Computed values

gas-phase reaction e + TaO(OH)2 → OH⁺ + TaO(OH) + 2e | CCSD(T)//ωB97X-D3(BJ) (remark: not checked against measurements) | thermochemical onset at 0 K 18.39 eV
electron-impact fragmentation of GeClBr3 gas into the cation GeClBr2⁺ and the atomic anion Br⁻ | CCSD(T)//ωB97X-D3(BJ) (remark: not checked against measurements) | thermochemical onset at 0 K 8.04 eV
gas-phase dissociative ionization e⁻ + VO(OMe)3 → V(OMe)3⁺ + O + 2 e⁻ | PBE0-D3(BJ)//ωB97X-D3(BJ) (remark: not checked against measurements) | thermochemical onset at 0 K 12.48 eV
AsH⁻ formation by electron attachment to gas-phase AsHBr with loss of a neutral bromine atom | ωB97M-V//ωB97X-D3(BJ) (remark: not checked against measurements) | thermochemical onset at 0 K 1.50 eV
HfCl3⁺ + F + 2e⁻ channel in electron ionization of gaseous HfFCl3 | PBE0-D3(BJ)//ωB97X-D3(BJ) (remark: not checked against measurements) | thermochemical onset at 0 K 14.46 eV
the gas-phase ion-pair formation e⁻ + TiCl3(NEtMe) → TiCl3⁻ + NEtMe⁺ (rearranged) + e⁻ | B2GP-PLYP-D3(BJ)//ωB97X-D3(BJ) (remark: not checked against measurements) | thermochemical onset at 0 K 6.58 eV
gas-phase dissociative ionization e⁻ + CF2=CFCH=CH2 → CF2CFCHCH + H⁺ + 2 e⁻, parent molecule: 1,1,2-trifluoro-1,3-butadiene | CCSD(T)//ωB97X-D3(BJ) | thermochemical onset at 0 K 18.42 eV
electron-impact fragmentation of ZnBrI gas into the cation ZnBr⁺ and the atomic anion I⁻ | B2GP-PLYP-D3(BJ)//ωB97X-D3(BJ) (remark: not checked against measurements) | thermochemical onset at 0 K 8.95 eV
electron attachment to an isolated SnH3(NiPr2) molecule with dissociation into neutral SnH3 and the NiPr2⁻ anion | ωB97M-V//ωB97X-D3(BJ) (remark: not checked against measurements) | thermochemical onset at 0 K 1.76 eV
the gas-phase dissociative electron attachment e⁻ + Ir(iPr-amd)(CO) → Ir(iPr-amd)⁻ (rearranged) + CO, iPr-amd: N,N'-diisopropylacetamidinato | r²SCAN-D4//ωB97X-D3(BJ) (remark: not checked against measurements; includes a large, rough spin-orbit shift; a ground state's spin is unsure) | thermochemical onset at 0 K 2.75 eV
the gas-phase dissociative ionization e⁻ + AlH(OH2) → AlH⁺ + H2O + 2 e⁻ | r²SCAN-D4//ωB97X-D3(BJ) (remark: not checked against measurements; a structure keeps a stray imaginary mode) | thermochemical onset at 0 K 8.45 eV
electron-impact fragmentation of CHFClI gas into the cation CHClI⁺ and the atomic anion F⁻ | B2GP-PLYP-D3(BJ)//ωB97X-D3(BJ) (remark: not checked against measurements) | thermochemical onset at 0 K 9.03 eV